U3Si (space group I4/mcm), (101) surface, 9.7 Å film
functional: HSE03
electron work function: 3.6 eV

geikielite (TiMgO<sub>3</sub>) (space group R-3, No. 148), Au dopant on a Mg site, 1 in 8
functional: r2SCAN meta-GGA
cell length a: 5.095 angstrom
lattice parameter c: 14.03 angstrom
average distance from the dopant site to its 6 nearest neighbors: 2.256 angstrom
relative variation of the volume per atom: 2.280 %

ZnTiZr<sub>4</sub>(110) surface (space group P4/mmm, No. 123), 6.5 Å film
functional: r2SCAN meta-GGA
surface energy per unit area: 1.6 J/m^2

ScAgGa (space group P-6m2), Pd substituting for Ag, 16.7% Pd
functional: DFT (PBEsol)
electronic DOS in a window of about ±0.4 eV centered on the Fermi energy: 0.629 states/eV per atom

NiSc<sub>7</sub>I<sub>12</sub> (space group R-3, No. 148), neutral vacancy on the I sublattice (site 1 of 2), 40-atom cell, from the pure elements
functional: SevenNet-l3i5 (machine-learned potential)
E<sub>f</sub>: 2.4 eV

HfCu<sub>2</sub>Sr<sub>2</sub>Se<sub>5</sub> (space group C2/m, No. 12), Co dopant on a Cu site, 16.7% Co
functional: r2SCAN+rVV10
total magnetic moment per cell: 2 μB
maximum atom-resolved spin moment: 1.929 μB

Zn<sub>2</sub>AgBa(11-20) surface (space group R3m, No. 160), 11.2 Å film
functional: DFT-LDA
remark: doubtful: it includes the strain energy of another functional's geometry
surface energy per unit area: 0.8 J/m^2

Ga<sub>2</sub>Ni<sub>3</sub>Mn(10-10) surface (space group P-3m1, No. 164), 10.5 Å film
functional: HSE06 hybrid DFT
electronic DOS in a window of about ±0.2 eV centered on the Fermi energy: 0.251 states/eV per atom
spin polarization near the Fermi level: 13.24 %
maximum atom-resolved spin moment: 4.126 μB